Within HSE06, H in an interstitial position complexed with H in an interstitial position in hexagonal GeO2 (charge +1, spin 1/2, about C1 symmetry, nucleus: Ge with 4 O at 1.73 to 1.74 Å, 3.3 Å from the atom with the most spin) (remark: this charge is never the stable one) is found to have a quadrupole coupling eQVzz/h of ⁷³Ge of 9.90 MHz, a field-gradient asymmetry η of 0.58, a net spin on the atom (in its Voronoi cell) of 0.015 electrons, a net s spin on the atom (in its PAW sphere) of 0.009 electrons, a net p spin on the atom (in its PAW sphere) of 0.009 electrons and a net d spin on the atom (in its PAW sphere) of 0.001 electrons.